Computed values

In substituting for Sn in free-standing monolayer 1T-SnS2 was studied in HSE06 (remark: not checked against measurements), where its E_f (q = 0) vs. solid In and α-Sn equals 1.13 eV.

Within HSE06, monolayer puckered GeS (free-standing) containing P_S (remark: not checked against measurements) is found to have a formation energy when neutral (from black P and α-S) of 1.77 eV.

Ga substituting for Sn in free-standing monolayer 1T-SnSe2 was studied in rev-vdW-DF2 (remark: a carrier spreads over the cell; not checked against measurements), where its E_f (q = 0) vs. solid Ga and α-Sn equals 0.70 eV.

Nb_S point defect in suspended monolayer 2H-WS2 was studied in HSE06 (remark: not checked against measurements), where its defect formation energy (DFE) at q = 0 vs. Nb(bcc) and S(α) equals 4.42 eV.

Within rev-vdW-DF2, Si_W point defect in suspended monolayer 2H-WSe2 (remark: not checked against measurements) is found to have a formation energy when neutral (from diamond-structure Si and bcc W) of 3.46 eV.

Janus 2H MoSSe monolayer (no substrate) with substitutional Se_Mo was studied in rev-vdW-DF2 (remark: not checked against measurements), where its formation energy when neutral (from solid Se and bcc Mo) equals 5.54 eV.

Sc on Mo's site in free-standing monolayer 2H-MoSe2 was studied in r2SCAN+rVV10 (remark: a lower bound, as the guest's own compounds aren't counted; not checked against measurements), where its neutral defect formation energy under Mo-rich conditions, with μ_Sc referenced to hcp Sc equals -0.24 eV and its neutral defect formation energy under Se-rich conditions, with μ_Sc referenced to hcp Sc equals -2.29 eV.

Within r2SCAN+rVV10, Au adatom on a freestanding InSe monolayer (remark: not checked against measurements) is found to have an uncharged-defect formation energy (μ_Au from bulk fcc Au) of 2.36 eV.

Nb substituting for Hf in free-standing monolayer 1T-HfS2 was studied in HSE06 (remark: a lower bound, as the guest's own compounds aren't counted; not checked against measurements), where its formation energy of the neutral defect, Hf-rich, relative to body-centred cubic Nb equals 2.37 eV and its formation energy of the neutral defect, S-rich, relative to body-centred cubic Nb equals -2.95 eV.

Within HSE06, CH_S defect in free-standing single-layer 2H-MoS2 (remark: not checked against measurements) is found to have a formation energy when neutral (from graphite, H2 gas and α-S) of 2.91 eV.

Within r2SCAN+rVV10, monolayer puckered SnSe (free-standing) containing Sb_Sn (remark: not checked against measurements) is found to have an E_f (q = 0) vs. solid Sb and α-Sn of 1.33 eV.

Ta on Mo's site beside a vacancy of Te in free-standing monolayer 2H-MoTe2 was studied in HSE06 (remark: not checked against measurements), where its formation energy when neutral (from bcc Ta, bcc Mo and solid Te) equals 2.17 eV.

Se substituting for S in free-standing monolayer 1T-PtS2 was studied in r2SCAN+rVV10 (remark: a lower bound, as the guest's own compounds aren't counted; not checked against measurements), where its Pt-rich formation energy for charge state q = 0, with selenium supplied from solid Se equals -0.49 eV and its S-rich formation energy for charge state q = 0, with selenium supplied from solid Se equals 0.06 eV.

Sn substituting for Se in free-standing monolayer 1T-PtSe2 was studied in r2SCAN+rVV10 (remark: a lower bound, as the guest's own compounds aren't counted; not checked against measurements), where its E_form (neutral, Pt-rich, α-Sn reservoir) equals 0.99 eV and its E_form (neutral, Se-rich, α-Sn reservoir) equals 1.52 eV.

Within rev-vdW-DF2, Nb substituting for Zr in free-standing monolayer 1T-ZrSe2 (remark: a lower bound, as the guest's own compounds aren't counted; not checked against measurements) is found to have a formation energy of the neutral defect, Zr-rich, relative to body-centred cubic Nb of 2.10 eV and a formation energy of the neutral defect, Se-rich, relative to body-centred cubic Nb of -1.80 eV.

CO substituting for N in freestanding monolayer h-BN was studied in rev-vdW-DF2 (remark: depends on the cell's size; not checked against measurements), where its formation energy when neutral (from graphite, O2 gas and N2 gas) equals 3.03 eV.

Within r2SCAN+rVV10, monolayer puckered SnS (free-standing) containing Sb_Sn (remark: not checked against measurements) is found to have an E_f (q = 0) vs. solid Sb and α-Sn of 1.48 eV.

monolayer puckered GeSe (free-standing) containing In_Ge was studied in rev-vdW-DF2 (remark: not checked against measurements), where its formation energy when neutral (from solid In and diamond-structure Ge) equals 0.04 eV.

Within r2SCAN+rVV10, free-standing 1T-HfSe2 monolayer with an Hf interstitial inside the layer (remark: depends on the cell's size; the same atoms are lower as another defect; not checked against measurements) is found to have a q = 0 formation energy w.r.t. hcp Hf of 2.25 eV, a formation energy at q = 0 under hafnium-rich conditions of 2.25 eV and a formation energy at q = 0 under selenium-rich conditions of 6.65 eV.

Within HSE06, P substituting for S in free-standing monolayer 1T-ZrS2 (remark: a lower bound, as the guest's own compounds aren't counted; not checked against measurements) is found to have a neutral-defect formation energy (zirconium-rich, P from black phosphorus) of 0.41 eV and a neutral-defect formation energy (sulfur-rich, P from black phosphorus) of 3.05 eV.